* Th3P4-type La3S4, Br at the S position, 1 of 16 replaced: LDA (remark: doubtful: the average over energy may be far from the value at the Fermi level itself, and can even change the other way) density of states within about 0.4 eV of the Fermi level 0.689 states/eV per atom